Simulation summary

[SevenNet-l3i5 (machine-learned potential)] In5Ga3Bi8 (C2/m, no. 12): lowest optical phonon at the zone centre (negative if imaginary) = -31.22 cm⁻¹
[revTPSS] Pd2Au3CuIn3 (P-62m, no. 189), at a pressure of 5 GPa: density of states within about 0.2 eV of the Fermi level = 0.307 states/eV per atom
[LDA] CaMgP2Te3Se3 (P1, no. 1): calculated smallest direct gap = 1.400 eV
[mBJ] Hg8S6TeSe (Pm, no. 6): electron effective mass = 0.06 electron masses